{"formula": "dissociation of adsorbed CH₃CHC(O)CHCHCHC into adsorbed CH₂CHC(O)CHCHCHC and H on Rh(111)", "xc": "rev-vdW-DF2", "d(C–H) at the transition state for the bond being cleaved [Å]": 1.29, "TS imaginary mode frequency with a frozen slab (absolute value) [cm⁻¹]": 149, "net Bader charge of the adsorbate at the transition state [e]": -0.76, "ΔZPE‡ (forward) [eV]": -0.13}
{"formula": "dissociation of adsorbed CH₃CH₂CH₂ into adsorbed CH₃CHCH₂ and an adsorbed H atom on Si-terminated MnP-type RhSi(011) (axes b < a < c)", "xc": "rev-vdW-DF2", "d(C–H) at the transition state for the bond being cleaved [Å]": 2.01, "TS imaginary mode frequency with a frozen slab (absolute value) [cm⁻¹]": 182, "net Bader charge of the adsorbate at the transition state [e]": -0.28, "ΔZPE‡ (forward) [eV]": -0.18}